Calculated properties

Formula & System & Method & Remark & log10 of the uptake rate ratio of Cu(111) to SiOCH at 150 °C & log10 of the uptake rate ratio of Cu(111) to SiOCH at 250 °C & log10 of the uptake rate ratio of Cu(111) to SiOCH at 350 °C \\
\hline
bare Cu(111) vs. methylated a-SiO2 as a SiOCH model (2.8 nm⁻² Si-CH3, 1.4 nm⁻² OH) & initial uptake of bis(cyclopentadienyl)ruthenium after the inhibitor pyridine (100 Pa; a full layer wherever it stays), precursor at 10 Pa & transition-state theory on rev-vdW-DF2//r²SCAN+rVV10 (no better than guessing on published processes) & this method missed its lab check on sticking probabilities; first steps on ideal surfaces, not a film's selectivity; one patch of a glass that a learned potential made; the slab may have a lower form; this approach missed its lab check on selectivity; uptake on Cu(111) is rough; uptake on SiOCH may be too low & 14.1 & 10.6 & 8.5 \\